compound	system	functional	remark	nearest-neighbor Ti-Ru distance (shortest) [Å]	nearest-neighbor Ti-Al distance (shortest) [Å]	minimum Ti-Ti distance [Å]	GB expansion along the plane normal, referenced to the clean GB [Å]
RuAl (CsCl prototype) with Al replaced by Ti at the Σ5 [001](210) STGB	GB solute coverage = 2.51 atoms nm⁻²	r²SCAN	the solute's site lies off the boundary plane	2.58	2.85	2.98	0.04